CaAg3In2 in C2/m, monoclinic was studied in r²SCAN, where its bare plasma frequency ωpl equals 4.68 eV, its root-mean-square Fermi velocity equals 7.31 ×10⁵ m/s, its ρλ equals 17.6 ×10⁻¹⁶ Ω m², its minimum plasma frequency equals 3.55 eV, its max. plasma freq. equals 5.35 eV and its resistivity–mean free path product along the best axis equals 13.4 ×10⁻¹⁶ Ω m².
Ti5NiSb3 in P63/mcm, hexagonal was studied in r²SCAN, where its calculated fundamental gap including spin–orbit effects equals 0.00 eV.
K3AgU2S6 in C2/m was studied in r2SCAN+rVV10, where its net spin moment equals 0.33 μ_B/atom.
Within r²SCAN, Y2ZnIn3 in Pmm2, orthorhombic is found to have an Y 4d electron count per atom (filled states) of 2.3, an yttrium 4d band centre (filled states only, Fermi level at zero) of -1.93 eV, a Zn 3d electron count per atom (filled states) of 9.9, a zinc 3d band centre (filled states only, Fermi level at zero) of -7.56 eV, an In 5s electron count per atom (filled states) of 1.1 and an indium 5s band centre (filled states only, Fermi level at zero) of -6.33 eV.